Simulation summary

compound & symmetry & theory & result \\
\hline
intermetallic TaMn$_{3}$Pt$_{12}$ & P4/mmm & r2SCAN meta-GGA & electrons per atom (filled shells, Ta 5d) 3.8; band centre from the Fermi level (filled shells, Ta 5d) -4.17 eV; electrons per atom (filled shells, Mn 3d) 5.5; band centre from the Fermi level (filled shells, Mn 3d) -2.90 eV; electrons per atom (filled shells, Pt 5d) 9.0; band centre from the Fermi level (filled shells, Pt 5d) -3.60 eV \\
rubidium mercury selenide Rb$_{2}$HgSe & Fm-3m & r2SCAN+rVV10 & electrons per atom (filled shells, Rb 4p) 6.0; band centre from the valence band top (filled shells, Rb 4p) -10.94 eV; electrons per atom (filled shells, Hg 5d) 10; band centre from the valence band top (filled shells, Hg 5d) -6.48 eV; electrons per atom (filled shells, Se 4p) 5.3; band centre from the valence band top (filled shells, Se 4p) -0.48 eV \\
Ag8AuTe6 & R-3 & r2SCAN+rVV10 & electrons per atom (filled shells, Te 5p) 4.5; band centre from the Fermi level (filled shells, Te 5p) -2.89 eV \\
calcium palladium phosphide Ca$_{3}$Pd$_{2}$P$_{4}$ & C2/m & r2SCAN meta-GGA & electrons per atom (filled shells, Pd 4d) 9.4; band centre from the Fermi level (filled shells, Pd 4d) -3.55 eV; electrons per atom (filled shells, P 3p) 4.1; band centre from the Fermi level (filled shells, P 3p) -3.72 eV \\